Within r2SCAN on r2SCAN+rVV10 geometries, intact adsorbed Hf(OMe)4 on clean (0001) surface of ruthenium (adsorbate coverage of 0.99 per nm²) is found to have a work function Φ of the adsorbate/substrate system of 3.82 eV.